Computed values

Within DFT (PBEsol), HfN8Ti2WZr4 in I4/mmm, #139 (remark: doubtful: it includes the strain energy of another functional's geometry) is found to have an energy of mixing ΔE_mix (reference states: HfZr2TiN4 and WZr2TiN4, both in space group P4/mmm) of -19.29 meV per atom.